Calculated properties

DFT (PBEsol) gives a Mo$_{Ta}$ center in alpha-tantalum hemicarbide (1/18 substitution) a lattice parameter along the a axis of 3.093 Å, a c-axis lattice parameter of 4.911 Å, an average nearest-neighbor distance at the 3-coordinate dopant site of 2.142 Å and an atomic volume change ΔΩ/Ω$_0$ of -0.501 %.